BLYP gives the (010) Ge5 Si1 W3 surface (Fmm2) (21.2 Å slab) a density of states within about 0.2 eV of the Fermi level of 0.504 states/eV per atom.